Formula & Space group & System & expt. & Functional & Calculated smallest direct gap [eV] \\
\hline
GaAlNP & Cc & - & - & DD-RSH-CAM & 2.607 \\
LaBi2O4Br & P4/mmm & -0.8% uniaxial strain along [100] & - & WC & 1.272 \\
barium stannate & R$\bar{3}$ & - & BaSnO3 (Pm-3m): smallest direct gap = 3.5 eV (single crystal, onset of direct absorption, approximate, ellipsometry) & SCAN+rVV10 & 3.746 \\
Rb$_2$K$_2$OBr$_2$ & I4/mmm & - & - & revTPSS & 1.263 \\